boron nitride (BN) (space group F-43m), Be-for-B substitution next to a Si-for-B substitution (BeB–SiB), charge 0, Cs symmetry by PBEsol at r2SCAN's lattice → ⟨d(Si–N)⟩ over 4 N neighbors of the defect Si 1.686 Å, ⟨d(Be–N)⟩ over 4 N neighbors of the defect Be 1.646 Å